Task: estimate the r2SCAN+rVV10 result for the reaction SiH3CH3(g) → SiH2CH3* + H* (dissociative adsorption; SiH2CH3 goes to the C atom and H to the Si atom) at two bonded surface atoms (bare Si and bare C) on (11-20)-oriented 4H-SiC with an otherwise H-saturated surface (simulation cell of area 1.07 nm²) (remark: charges from the smooth valence density).
Answer: q_Bader of the atoms that came from the gas, at the transition state -0.06 e and total atomic charge from Bader analysis of the atoms that came from the gas, products adsorbed 0.02 e

Task: estimate the r2SCAN+rVV10 result for the etch step CF3I(g) → CF3 (on 1 O and 1 Ti) + I (on 1 Ti) (CF3I breaking its C-I bond) on pristine anatase TiO2(101) (in-plane cell area of 1.16 nm²) (remark: charges from the smooth valence density).
Answer: Σq_Bader (gas-derived atoms, TS) -0.05 e and q_Bader summed over the atoms from the gas (adsorbed product state) 0.11 e

Task: estimate the r2SCAN+rVV10 result for the etch step HCl(g) → Cl (on 1 Zr) + H (on 1 O) (HCl splitting its H-Cl bond, starting over Zr and O) on monoclinic ZrO2(-111) hydroxylated with 2.3 terminal and 2.3 bridging OH plus 2.3 H2O per nm² (in-plane cell area of 1.33 nm²) (remark: charges from the smooth valence density).
Answer: q_Bader summed over the atoms from the gas (adsorbed product state) -0.06 e

Task: estimate the r2SCAN+rVV10 result for the etch step PF3(g) → F (on 1 Al) + PF2 (on 2 Al and 1 O) (PF3 breaking its P-F bond) on clean alpha-Al2O3 (1-102) (in-plane cell area of 1.22 nm²) (remark: charges from the smooth valence density).
Answer: q_Bader summed over the atoms from the gas (adsorbed product state) -0.19 e

Q: What does r2SCAN+rVV10 give for the etch step (*N)2SiF2 + PF5(g) → (*N)SiF3 + *N(PF4) (PF5 breaking the Si-N back bond; once the site has reacted with 1 HF; the site also has a dative bond to *NH2) on β-Si3N4(0001) surface with 6.0 NH2 groups and 6.0 NH groups per nm² (in-plane cell area of 1.50 nm²) (remark: charges from the smooth valence density)?
A: The total Bader charge of the atoms that came from the gas (after the step, with any gaseous product gone) is -0.36 e.